Crystal  Symmetry  Functional  Result
In2HgRb2I6  No. 2  r²SCAN+rVV10  electric field gradient V_zz at Rb -1.58 ×10²¹ V/m²; EFG asymmetry (Rb) 0.43; modulus of the rubidium nuclear quadrupole coupling e²Qq/h 5.10 MHz; highest NQR transition frequency for Rb 2.63 MHz; electric field gradient V_zz at In -15.8 ×10²¹ V/m²; EFG asymmetry (In) 0.18
Mg8Au2Ge  Immm  r²SCAN  N(E_F) with SOC 0.28 per eV per atom
NaZnVCl6  P-31c  r²SCAN+U shifted to the HSE06 gap  direct absorption onset at α = 1 μm⁻¹ 2.93 eV; theoretical onset energy in excess of the band gap E_g 0.10 eV; direct absorption onset at α = 10 μm⁻¹ 5.36 eV; direct absorption coefficient at 589 nm 0.00 per μm; η_max of an ideal 0.5 μm thick solar cell (direct transitions only) 2.7 %
GaIn4Mg4  No. 139  r²SCAN  width of the hyperbolic region 0.00 eV; interband ε_2 averaged over 800–2500 nm 85
AuRh3Y4  No. 123  r²SCAN  interband imaginary permittivity ε″ at 3 eV 9.1; interband imaginary permittivity ε″ at 5 eV 8.2
Cs4IrO5  I4  r²SCAN  net magnetic moment μ 0.00 μB per atom
Al5RhRu4  No. 123  r²SCAN  electric field gradient V_zz at Rh -2.28 ×10²¹ V/m²; EFG asymmetry (Rh) 0.00
Bi2Sr3Te2S4  No. 166  r²SCAN+rVV10  bulk-to-shear modulus ratio 1.62; longitudinal sound velocity v_L 3.56 km/s; shear sound velocity 2.07 km/s; average speed of sound 2.30 km/s; θ_D 221 K; minimal lattice thermal conductivity (k_min) 0.45 W/mK
LaYSeS  R3m  r²SCAN  DOS at E_F 0.40 per eV per atom
CsRb2H3  P-3m1  r²SCAN+rVV10  in-plane (ab) hole effective mass 1.1 m_0; hole effective mass along the c axis 0.77 m_0
KNa4Br5  C2/m  r²SCAN+rVV10  CBM effective mass 0.34 m_0
Ir5Ni  No. 59  r²SCAN  modulus of rigidity (G) 189 GPa; Young's modulus E 480 GPa; Poisson ratio 0.27; density 20.6 g/cm³; bulk modulus B 345 GPa; universal anisotropy index A^U 0.25
NbTaNa2N4  No. 10  HSE  theoretical E_g^dir 1.99 eV; theoretical E_g (with SOC) 1.94 eV; theoretical minimum direct band gap with spin-orbit coupling 1.94 eV
MoGaNa2F8  No. 65  r²SCAN+U  m_e* along c 0.70 m_0; b-axis electron effective mass 1.1 m_0; a-axis electron effective mass 1.2 m_0
Co3Sm2Ge5  No. 72  r²SCAN  mean net atomic charge of Sm from Bader analysis 1.55 e; mean net atomic charge of Co from Bader analysis -0.37 e; mean net atomic charge of Ge from Bader analysis -0.39 e
RuMoY  No. 74  r²SCAN  absorption cross section per particle volume (C_abs/V) for a small sphere immersed in water, 400 to 700 nm 11 μm²/μm³; absorption cross section per particle volume (C_abs/V) for a small sphere immersed in water, 700 to 1350 nm 3.7 μm²/μm³
Sn3PdRh2Y3  No. 189  r²SCAN  DOS at E_F 0.39 per eV per atom
Sn2Cu2ScY  No. 156  r²SCAN  reflectivity at 450 nm 46 %; reflectivity at 550 nm 54 %; reflectivity at 633 nm 58 %; reflectivity at 650 nm 59 %
antimony sulfate  No. 148  r²SCAN  n(Sb 5s) per atom summed over filled states 1.7; band center ε_5s − E_VBM of occupied Sb states -5.68 eV; n(Sb 5p) per atom summed over filled states 1.3; band center ε_5p − E_VBM of occupied Sb states -5.15 eV; n(S 3p) per atom summed over filled states 1.2; band center ε_3p − E_VBM of occupied S states -6.40 eV
Au4KCs3  No. 47  r²SCAN  electric field gradient V_zz at K 0.61 ×10²¹ V/m²; EFG asymmetry (K) 0.59; modulus of the potassium nuclear quadrupole coupling e²Qq/h 0.883 MHz; highest NQR transition frequency for K 0.467 MHz
Zn4Y  No. 63  r²SCAN  interband imaginary permittivity ε″ at 0.5 eV 97; interband imaginary permittivity ε″ at 0.75 eV 72; interband imaginary permittivity ε″ at 1 eV 42; interband imaginary permittivity ε″ at 1.25 eV 25; interband imaginary permittivity ε″ at 1.5 eV 16; interband imaginary permittivity ε″ at 2 eV 7.3
xenotime terbium phosphate  -  r²SCAN  m_e* (∥ ab) 1.5 m_0; m_e* along c 2.0 m_0
CoLaCa2Sr  No. 123  r²SCAN  electric field gradient V_zz at Co 3.47 ×10²¹ V/m²; EFG asymmetry (Co) 0.00; modulus of the cobalt nuclear quadrupole coupling e²Qq/h 35.2 MHz; highest NQR transition frequency for Co 7.54 MHz
SnNb6Sb  No. 38  r²SCAN  perceptual lightness L* 79; a* coordinate in CIELAB color space 0.00; b* coordinate in CIELAB colour space 2; CIELAB chroma C* 2